Simulation summary

ωB97M-V//ωB97X-D3(BJ) gives the gas-phase ion-pair formation e⁻ + WHEt5 → WEt5⁺ + H⁻ + e⁻ (remark: not checked against measurements) a thermochemical threshold energy at 0 K of 7.46 eV.
PBE0-D3(BJ)//ωB97X-D3(BJ) predicts that the gas-phase dissociative electron attachment e⁻ + Zr(SiH3)(NMe2)3 → Zr(NMe2)3 + SiH3⁻ (remark: not checked against measurements) has a thermochemical threshold energy at 0 K of 1.51 eV.
CCSD(T)//ωB97X-D3(BJ) gives the gas-phase ion-pair formation e⁻ + GeH3(NEt2) → GeH3⁻ + NEt2⁺ (rearranged) + e⁻ (remark: not checked against measurements) a thermochemical threshold energy at 0 K of 6.54 eV.
PBE0-D3(BJ)//ωB97X-D3(BJ) gives the gas-phase dissociative electron attachment e⁻ + V(NtBu)F3 → VF3 + NtBu⁻ (remark: not checked against measurements) a thermochemical threshold energy at 0 K of 3.31 eV.
PBE0-D3(BJ)//ωB97X-D3(BJ) predicts that the gas-phase dissociative electron attachment e⁻ + Ga(NH2)(NHtBu)2 → Ga(NHtBu)2 + NH2⁻ (remark: not checked against measurements) has a thermochemical threshold energy at 0 K of 3.08 eV.
CCSD(T)//ωB97X-D3(BJ) gives the fragmentation of an isolated Mo(C6H6)(CO) molecule into Mo(CO)⁻ and C6H6 upon electron attachment (remark: not checked against measurements; some of this molecule's thresholds have a large triples correction; a ground state's spin is unsure) a thermochemical threshold energy at 0 K of 2.00 eV.
CCSD(T)//ωB97X-D3(BJ) predicts that the gas-phase dissociative electron attachment e⁻ + TiF3(NMe2) → TiF3 + NMe2⁻ (remark: not checked against measurements; some of this molecule's thresholds have a large triples correction) has a thermochemical threshold energy at 0 K of 2.87 eV.
B2GP-PLYP-D3(BJ)//ωB97X-D3(BJ) gives the gas-phase dissociative electron attachment e⁻ + Zr(GeH3)(NMe2)3 → Zr(NMe2)3 + GeH3⁻ (remark: not checked against measurements) a thermochemical threshold energy at 0 K of 1.56 eV.
CCSD(T)//ωB97X-D3(BJ) predicts that the gas-phase reaction e + GeF4(PH3) → PH3⁺ + GeF4 + 2e (remark: not checked against measurements) has a thermochemical threshold energy at 0 K of 9.82 eV.
B2GP-PLYP-D3(BJ)//ωB97X-D3(BJ) gives the gas-phase dissociative ionization e⁻ + MoO2H(iPr-amd) → Mo(O)H(iPr-amd) + O⁺ + 2 e⁻ (iPr-amd: N,N'-diisopropylacetamidinato) (remark: not checked against measurements; a ground state's spin is unsure) a thermochemical threshold energy at 0 K of 20.31 eV.
B2GP-PLYP-D3(BJ)//ωB97X-D3(BJ) predicts that the gas-phase dissociative ionization e⁻ + TeCl(OtBu) → Te(OtBu) + Cl⁺ + 2 e⁻ (remark: not checked against measurements) has a thermochemical threshold energy at 0 K of 15.57 eV.
PBE0-D3(BJ)//ωB97X-D3(BJ) gives the gas-phase dissociative ionization e⁻ + SeCl(NiPr2) → Se(NiPr2) + Cl⁺ + 2 e⁻ (remark: not checked against measurements) a thermochemical threshold energy at 0 K of 15.51 eV.
r²SCAN-D4//ωB97X-D3(BJ) predicts that the gas-phase dissociative ionization e⁻ + CrO2(OH)(OtBu) → CrO2(OtBu) + OH⁺ + 2 e⁻ (remark: not checked against measurements; the double hybrid and the other functionals disagree) has a thermochemical threshold energy at 0 K of 16.79 eV.
PBE0-D3(BJ)//ωB97X-D3(BJ) gives the gas-phase dissociative ionization e⁻ + PH(NEt2)2 → PH(NEt2)⁺ + NEt2 + 2 e⁻ (remark: not checked against measurements) a thermochemical threshold energy at 0 K of 9.23 eV.
PBE0-D3(BJ)//ωB97X-D3(BJ) gives the BH(NiPr2)⁻ + H dissociation channel of electron attachment to an isolated BH2(NiPr2) molecule (remark: not checked against measurements) a thermochemical threshold energy at 0 K of 4.45 eV.
r²SCAN-D4//ωB97X-D3(BJ) predicts that the gas-phase dissociative ionization e⁻ + GeCl3(hfac) → GeCl2(hfac) + Cl⁺ + 2 e⁻ (hfac: hexafluoroacetylacetonato) (remark: not checked against measurements) has a thermochemical threshold energy at 0 K of 15.82 eV.